DFT results

crystal; symmetry; method; vibrational free energy at 50 K [meV atom⁻¹]; vibrational free energy at 100 K [meV atom⁻¹]; vibrational free energy at 200 K [meV atom⁻¹]; vibrational free energy at 298 K [meV atom⁻¹]; vibrational free energy at 600 K [meV atom⁻¹]; vibrational free energy at 1000 K [meV atom⁻¹]
PdVF6; P-1; r²SCAN+U; 54; 51; 39; 19; -83; -275
Ag3PO4; C2/c; r²SCAN; 63; 59; 42; 16; -97; -303
LaB2C2; P4/mbm; r²SCAN; 106; 105; 99; 88; 26; -106
ordered In0.75Al0.25As; P-43m; r²SCAN+rVV10; 31; 26; 5; -27; -167; -411
Ti3Se; Cmcm; r²SCAN; 39; 37; 24; 1; -112; -320
Ca3ZnCoO6; C2/c; r²SCAN+U; 61; 60; 52; 35; -52; -223
Ti3SeCl7; P3; r²SCAN+U+rVV10; 35; 32; 15; -12; -138; -365
Ta6Ni16Si7; Fm-3m; r²SCAN; 43; 41; 28; 6; -104; -308
Ag2PdO2; Immm; r²SCAN; 41; 36; 17; -12; -141; -371
Ba7Cr(BO3)6; P-1; r²SCAN+U; 82; 80; 68; 49; -41; -213
Ba2IrTaO6; Fm-3m; r²SCAN; 59; 57; 45; 26; -71; -257
CdSeO3; Pnma; r²SCAN; 60; 57; 45; 24; -77; -266
La2N2S; C2/c; r²SCAN; 52; 49; 35; 11; -100; -303
AlAsS3; C2/m; r²SCAN+rVV10; 44; 41; 25; 1; -116; -328
ordered AgGaSe0.5S1.5; C2; r²SCAN; 32; 27; 5; -28; -169; -416
NiCu7; Fm-3m; r²SCAN; 33; 30; 14; -12; -137; -362